Cu(111) (clean surface), F atom (in F3Ge; bonded to Ge) of reacted GeF4 (split into F3Ge (on Cu) and F (on Cu)), at a coverage of 1.14/nm² by r2SCAN ΔSCF on r2SCAN+rVV10 geometries (remark: not checked against measurements; other products may be lower) → F 1s binding energy plus the adsorbate-free surface's work function minus the 1s binding energy of F bonded to Ge in gaseous GeF4 -4.73 eV, initial-state contribution to the F 1s core-level shift relative to F bonded to Ge in gas-phase GeF4, with the work function of the adsorbate-free surface added -1.97 eV, final-state effect on the F 1s core-electron binding energy shift from F bonded to Ge in gaseous GeF4, with energy scales aligned by adding the adsorbate-free surface's work function -2.76 eV
InGaZnO4 [P2/m], W on In's site next to a vacancy of Zn, Ga and Zn ordered in rows, charge +2, spin 1/2, on the In site with 6 O at a mean 2.19 Å, about C1 symmetry, nucleus: O with 1 Ga at 1.87 Å and 1 Zn at 2.00 Å, with the most spin by PBEsol on HSE06 geometries (remark: not fully relaxed) → a_iso(¹⁷O) -21.6 MHz, anisotropic ¹⁷O hyperfine coupling constant b (A∥ = a + 2b) -88.3 MHz, ¹⁷O NQCC -8.71 MHz, site spin magnetisation (Voronoi-cell integration) 0.602 electrons
NH2/NH-terminated β-Si3N4(0001) with 6.0 NH2 nm⁻² and 6.0 NH nm⁻², Cl atom (in Cl2Si; bonded to Si; one of 2 alike) of reacted SiCl2 (turned into Cl2H2NSi (with NH2 from the slab, on Si)), at a coverage of 0.67/nm² by r2SCAN ΔSCF on r2SCAN+rVV10 geometries (remark: its lab check passed, but had no case like this; other products may be lower) → Cl 2p3/2 binding energy (referenced to the vacuum level of the adsorbate-free surface, calibrated to one measured line) 203.48 eV
Al3Ti [I4/mmm], H interstitial, TiAl3 prototype, Pearson symbol tI8 by DFT-PBEsol (remark: not checked against measurements) → formation energy relative to the most stable H site in the extreme Al-rich limit, where a native defect has zero formation energy 0.00 eV, formation energy relative to the most stable H site in the extreme Ti-rich limit, where a native defect has zero formation energy 0.00 eV, defect formation energy relative to the lowest-energy H site, with chemical potentials halfway between their extremes 0.00 eV
monoclinic (P21/c) ZrO2 with La on 12.5% of the cation sites and F on 6.25% of the anion sites, stress-free, one quasi-random Zr28La4O60F4 cell by r2SCAN+rVV10 → ⟨ε^S⟩, static relative permittivity 20.8, lowest principal static κ at fixed strain 18.6, intermediate principal low-frequency dielectric constant at constant strain, ionic plus electronic 20.5, largest principal static εr at constant strain 23.2
C [Fd-3m], O on C's site by r2SCAN with HSE06 band edges (remark: a lower state may be missing; the host's gap may be too narrow) → (0/+1) thermodynamic transition level above the valence band edge 2.10 eV, donor ionization energy (0/+1) 3.19 eV, acceptor ionization energy (−1/0) 4.14 eV, (−1/0) thermodynamic transition level below the conduction band edge 1.16 eV; vs experiment: C60 (Fm-3m): defect level below the conduction band 0.3 eV (film, for O, acceptor-like recombination centre)
gaseous MoHCl2⁻, anion of: dichlorohydridomolybdenum by ωB97M-V//ωB97X-D3(BJ) → multiplicity of the electronic ground state 5
antipolar orthorhombic (Pbca) Hf0.5Zr0.5O2 with Gd on 6.25% of the cation sites and Ta on 6.25% of the cation sites, stress-free, one quasi-random Hf14Zr14Gd2Ta2O64 cell by DFT-PBEsol (remark: not checked against measurements) → minimum pseudocubic lattice parameter 5.023 Å, intermediate axis length of the pseudocubic unit cell 5.074 Å, longest pseudocubic lattice parameter 5.240 Å
non-crystalline In–Ga–Zn oxide with [In]:[Ga]:[Zn] = 1:2:1, In atom (bonded to 5 O at 2.05 to 2.48 Å), defect-free, melt-quenched sample 1 by LAK on r2SCAN geometries (remark: such values missed their lab check, which had only other elements; a learned potential made the glass) → ¹¹⁵In NQCC (C_Q) 206 MHz
Si–H oxidation in Si(SiH3)(OH)2–H (Si cluster model) by CH3CO3H(aq), extra explicit H2O: 3, etchant: 1 mol/L, reaction type: multistep oxidation by r2SCAN-D4/SMD//B3LYP-D4 (remark: this method missed its lab check; in ωB97M-V/SMD it lies below a neighboring minimum, so is no barrier from that side) → G(TS2) − G(separated reactants) for H transfer at 25 °C 34.5 kJ/mol
AlH(CH3)2Cl(ads) + TiCl3(ads) → Al(CH3)2Cl(ads) + TiHCl3(ads) on Al-terminated γ-TiAl(110) by harmonic transition-state theory on optB88-vdW//rev-vdW-DF2 (remark: the same calculation in rev-vdW-DF2 missed its lab check on barriers; a bond is so stretched that an adsorbate may be little more than its pieces; the barrier may be far too high, as the path may not begin at the reactant's lowest pose; the path may not begin at the reactant's pose; no saddle, as the path falls straight to the products) → log10 of the forward rate constant in site⁻¹ s⁻¹ at 200 °C and unit coverages 7.8, log10 of the forward rate constant in site⁻¹ s⁻¹ at 300 °C and unit coverages 8.7, log10 of the forward rate constant in site⁻¹ s⁻¹ at 400 °C and unit coverages 9.3
gaseous SiH2F(NsBu2), name: (di-sec-butylamino)fluorosilane by binary-encounter-Bethe (BEB) theory on Hartree-Fock orbitals with an ωB97M-V threshold (remark: not checked against measurements) → k_ion (Maxwellian electrons, kBT = 2 eV) 4.5e-16 m³/s, k_ion (Maxwellian electrons, kBT = 3 eV) 3.8e-15 m³/s, k_ion (Maxwellian electrons, kBT = 5 eV) 2.8e-14 m³/s, k_ion (Maxwellian electrons, kBT = 10 eV) 1.6e-13 m³/s